Calculated properties

* gaseous MgCpH, name: (cyclopentadienyl)hydridomagnesium: ωB97M-V without VV10//ωB97X-D3(BJ) dipole moment 1.27 D
* elementary step *BN → *B + *N on the Al-terminated (110) surface of Al3Ta: r2SCAN+rVV10//rev-vdW-DF2 (remark: the same calculation in rev-vdW-DF2 missed its lab check) forward barrier Ea,fwd, referenced to the adsorbed reactant 2.10 eV
* O interstitial in a TaN(001)-electroded amorphous HfO2 stack with 4.8 extra O atoms per nm² of area, 1.9 Å from the electrode's outer plane at interface 2, 8.0×10¹³ per cm²: HSE06 (remark: one site in one model; includes a wider rearrangement of the stack; only its sign was checked against measurements) electron Schottky barrier shift (positive if the effective work function rises) 0.15 eV
* H⁻ + ZrHF2⁺ ion-pair channel of gas-phase ZrH2F2 under electron impact: B2GP-PLYP-D3(BJ)//ωB97X-D3(BJ) (remark: not checked against measurements) minimum energy thermochemically required for the reaction at 0 K 10.29 eV
* Mo3Si (space group Pm-3n), randomly placed Mo vacancies, 12.0 per 100 lattice sites, or 16% of the Mo sites: LDA on PBEsol geometries electronic density of states at the Fermi energy, N(EF) 0.62 states/(eV atom)
* surface reaction CH2NH2_ads → CHNH2_ads + H_ads on IrAl(110), Al/Ir termination: RPBE//rev-vdW-DF2 forward barrier Ea,fwd, referenced to the adsorbed reactant 0.65 eV
* solid Hf(C13H21)(C7H7) (C13H21 has SMILES CC(C)(C)c1cc[c-](C(C)(C)C)c1, C7H7 has SMILES C1=CC=C[CH-]C=C1), molecular crystal, space group P21/c, 4 formula units per primitive cell, hypothetical packing copied from the Zr analogue: r2SCAN-D4//rev-vdW-DF2 (remark: the same calculation in rev-vdW-DF2 missed its lab check on differences between like compounds) sublimation energy excluding zero-point and thermal contributions 107.0 kJ/mol, approximate solid-to-gas enthalpy change at 298 K (static energy change − 2RT) 102.0 kJ/mol, D4 term of the sublimation energy excluding zero-point and thermal effects 72.8 kJ/mol
* TiCpCl3 adsorbed on Si-terminated C49-TiSi2(021) (axes a < c < b): detailed balance with unit sticking on r2SCAN+rVV10//rev-vdW-DF2 (remark: the same calculation in rev-vdW-DF2 missed its lab check on binding energies) lg(k_des/s⁻¹) at T = 200 °C 9.9, lg(k_des/s⁻¹) at T = 300 °C 11.1, lg(k_des/s⁻¹) at T = 400 °C 11.9
* amorphous mixed oxide of indium, gallium and zinc in the atomic proportions 2:3:1, Ga atom (neighbours O at 1.82, 1.84 and 1.84 Å; nearest metal Ga at 3.16 Å; 1.8 Å from the defect) with the most spin in its sphere at an O vacancy (charge +1; the missing O was bonded to 1 In and 2 Ga; nearest metals Ga at 1.8 Å, In at 2.1 Å, Ga at 2.6 Å, Ga at 3.4 Å and Ga at 3.7 Å): r²SCAN (remark: not checked against measurements; a learned potential made the glass; this method's Ga and In couplings were 30 to 70% too small in two measured radicals; the isotropic part lacks core polarization; this form is never the stable one in HSE06) A_iso(⁶⁹Ga) 945 MHz, ⁶⁹Ga hyperfine tensor principal component with the smallest absolute value 897 MHz, principal value of A(⁶⁹Ga) with the second-largest magnitude 900 MHz, principal value of A(⁶⁹Ga) with the largest magnitude 1039 MHz
* transition state for gas-phase ligand exchange between IrF6 and BCl3 to give IrClF5 and BCl2F, quartet path, step 2 of 2: ωB97X-D3(BJ) Ir–F separation for the bond that undergoes scission in the reaction 2.29 Å, MBO(Ir–F) for the bond broken during the reaction 0.20, B–Cl separation for the bond that undergoes scission in the reaction 3.36 Å, MBO(B–Cl) for the bond broken during the reaction 0.00, Ir–Cl separation for the bond created by the reaction 3.13 Å, Mayer bond order of the new Ir–Cl bond made by the reaction 0.24
* beta-molybdenum disilicide, O in an interstitial position: r²SCAN (remark: may be far off, from a poor partition) Bader charge of the O atom in charge state 0 -1.72 e, Bader charge of the O atom in charge state -2 -1.78 e
* gas-phase DI process e⁻ + GaCl2(NSi2H6) → 2e⁻ + GaCl2⁺ + NSi2H6: CCSD(T)//ωB97X-D3(BJ) (remark: not checked against measurements) minimum energy thermochemically required for the reaction at 0 K 12.23 eV
* GaAs (space group F-43m), Si on Ga's site at the intrinsic stacking fault on (111), charge +1: PBEsol on rescaled r2SCAN geometries (VASP) (remark: not checked against measurements; uncertain by about 0.005 eV from the potential step across the fault) dopant segregation energy at the site closest to the fault plane, taken from the side of the polar fault with the lower dopant energy, negative values meaning segregation is favored -0.010 eV, dopant segregation energy at the most favorable site near the fault, taken from the side of the polar fault with the lower dopant energy, negative values meaning segregation is favored -0.014 eV
* cobalt disilicide (space group Fm-3m), free-standing [110] NW (diameter 0.87 nm), 18 atoms per repeat, as Co6Si12, 300 K, current along the wire: PBEsol on rescaled r2SCAN geometries (remark: not checked against measurements) ballistic conductance for a Fermi level shift of -0.2 eV 8.04 G₀, ballistic conductance for a Fermi level shift of -0.1 eV 6.49 G₀, ballistic conductance for a Fermi level shift of +0.1 eV 5.03 G₀, ballistic conductance for a Fermi level shift of +0.2 eV 5.13 G₀
* amorphous mixed oxide of indium, gallium and zinc in the atomic proportions 4:2:3, O atom (bonded to 1 In and 2 Zn; 3.56 Å from the defect) at an O vacancy holding one H (charge +1; as H on metal; the missing O was bonded to 3 In and 1 Zn; nearest metals In at 2.1 Å, In at 2.3 Å, Zn at 2.3 Å, In at 2.4 Å and Zn at 3.2 Å): HSE06 on r2SCAN geometries (remark: such values missed their lab check; a learned potential made the glass) ¹⁷O QCC (C_Q) 4.26 MHz
* the reaction Co(tmeda)(CH3)Cl* → Co(tmeda)Cl* + CH3* on Al/Co-terminated CoAl(110), tmeda: tetramethylethylenediamine: rev-vdW-DF2 (remark: this method missed its lab check) forward barrier Ea,fwd, referenced to the adsorbed reactant 0.05 eV
* Al3Sc (space group Pm-3m), Mg on Sc's site: r²SCAN (remark: not checked against measurements) dissolution energy of Mg with elemental bulk Mg and Sc as reference states 2.31 eV
* Si(100)-(2×1), with one H on each dimer atom, reaction Si-H* + AlMe2(OiPr) → Si-Me* + AlHMe(OiPr) (ligand's swap with surface hydrogen), 1.18 nm² cell: rev-vdW-DF2//r2SCAN+rVV10 (remark: not checked against measurements) initial-state adsorption energy ΔE_ads (negative if energetically favourable) -0.56 eV, net energy change from isolated reactants to isolated products -0.03 eV, ΔE (separated reactants → adsorbed products, before desorption) -0.37 eV, desorption energy of the gaseous byproduct 0.34 eV
* low quartz (silica), N on the O site, in its lowest form at each charge: DD-r2SCAN (remark: not checked against measurements) (0/-1) level relative to the valence band maximum 5.64 eV, pressure coefficient of ε(0/-1) − EV 9 meV/GPa, pressure coefficient of the depth of the (0/-1) charge transition level below the conduction band edge 120 meV/GPa
* gaseous WF5Cl, name: chloropentafluorotungsten: ωB97M-V//ωB97X-D3(BJ) (remark: not checked against measurements) vertical ionization energy 12.90 eV, IE_ad 11.61 eV, electron affinity (vertical) 3.17 eV, adiabatic electron affinity EA_ad 3.57 eV, anion VDE 4.04 eV
* isolated system of one neutral aluminum atom and one neutral ruthenium atom, lowest electronic state found, relative to the separate atoms: scalar-relativistic PBE0 (remark: not checked against measurements) interatomic potential energy U(r) at r = 0.2 Å 10428.8 eV, interatomic potential energy U(r) at r = 0.25 Å 6390.6 eV, interatomic potential energy U(r) at r = 0.3 Å 4178.8 eV, interatomic potential energy U(r) at r = 0.35 Å 2893.9 eV, interatomic potential energy U(r) at r = 0.4 Å 2081.8 eV, interatomic potential energy U(r) at r = 0.45 Å 1500.6 eV
* reaction Ru(acac)3(g) + 12 O2(g) → Ru(s) + 15 CO2(g) + 21/2 H2(g), acac: acetylacetonate: ωB97M-V with measured sublimation enthalpies (remark: this method missed its lab check) reaction enthalpy ΔH at T = 298 K -48.64 eV
* Mo (space group Im-3m), interstitial F at the 1/2⟨111⟩ 71° mixed dislocation, Burgers vector 1/2⟨111⟩, line along ⟨111⟩, glide plane (110), one defect per 8.1 Å of line: r2SCAN on PBEsol geometries (remark: this method missed its lab check in other metals) dislocation binding energy Eb (Eb > 0 means attraction) 3.03 eV
* the gas-phase protolysis AlCl3 + CH3OH → Al(CH3O)Cl2 + HCl: collision-limit rate theory on PW6B95-D3(BJ)//ωB97X-D3(BJ) (remark: the same calculation in ωB97M-V missed its lab check on rates; no saddle was found, and the real rate may be far lower; the pair may be trapped as a complex) upper-bound log₁₀[k∞(100 °C)/(cm³ molec⁻¹ s⁻¹)] -11.7, upper-bound log₁₀[k∞(200 °C)/(cm³ molec⁻¹ s⁻¹)] -11.2, upper-bound log₁₀[k∞(300 °C)/(cm³ molec⁻¹ s⁻¹)] -10.9, upper-bound log₁₀[k∞(400 °C)/(cm³ molec⁻¹ s⁻¹)] -10.7
* dissociative attachment of a free electron to ScCl3(OH2) (gas phase, products ScCl2(OH2)⁻ and Cl): ωB97M-V//ωB97X-D3(BJ) (remark: not checked against measurements; spin-contaminated) minimum energy thermochemically required for the reaction at 0 K 4.32 eV
* uncovered (111) face of rhodium, N atom (in C4H13NSi2; bonded to H and 2 Si, and to Rh of the surface) of reacted SiMe3(NHSiMe3) (split into C4H13NSi2 (on Rh) and 2 × CH3 (on Rh)), coverage 1.01 per nm²: r2SCAN+rVV10 (remark: other products may be lower) length of the N–H bond 1.02 Å, minimum N–Si bond length 1.78 Å, largest bonded N–Si distance 1.80 Å, length of the N-Rh bond to the substrate 2.22 Å, height relative to the topmost heavy atom of the surface before adsorption 2.3 Å
* HCl adsorbed on bare TiN(100), coverage 0.86 per nm², reacted: split into Cl (on Ti) and H (on Ti), 1 Cl-H bond opened: RPBE shortest adsorbate–surface Cl–Ti distance 2.36 Å
* amorphous mixed oxide of indium, gallium and zinc in the atomic proportions 1:3:2, Ga atom (bonded to 4 O; 2.47 Å from the defect) at an O vacancy holding two H (charge +2; as one H on metal and a hydroxyl; the missing O was bonded to 2 In and 1 Ga; nearest metals Ga at 1.9 Å, In at 2.1 Å, In at 2.2 Å, Ga at 3.2 Å and Ga at 3.2 Å): LAK on r2SCAN geometries (remark: such values missed their lab check; a learned potential made the glass) ⁷¹Ga C_Q 17.3 MHz
* SiClN(C(CH3)(NCH3))(CH3) adsorbed on Sc/Si-terminated ScSi(010) (axes c < a < b): RPBE//rev-vdW-DF2 (remark: the same calculation in rev-vdW-DF2 missed its lab check; the program warned about an electronic state; some starts fell apart, so it may be short-lived) E_f vs. CH4(g), NH3(g), SiH4(g), HCl(g) and H2(g) 3.70 eV
* CH3C(CH2)CH2(ads) on W(110): RPBE//rev-vdW-DF2 (remark: the same calculation in rev-vdW-DF2 missed its lab check) ΔE_form (ref. CH4(g) and H2(g)) 3.02 eV
* isolated system of one neutral beryllium atom and one neutral platinum atom, lowest electronic state found, spin-unrestricted: scalar-relativistic LDA (remark: unlike r2SCAN's) Nα − Nβ at R = 0.2 Å 0.00, Nα − Nβ at R = 0.25 Å 0.00
* the gas-phase dissociative electron attachment e⁻ + Ru(EtCp)Et(CO) → Ru(EtCp)Et⁻ + CO: r2SCAN-D4//ωB97X-D3(BJ) (remark: not checked against measurements) minimum energy thermochemically required for the reaction at 0 K 2.07 eV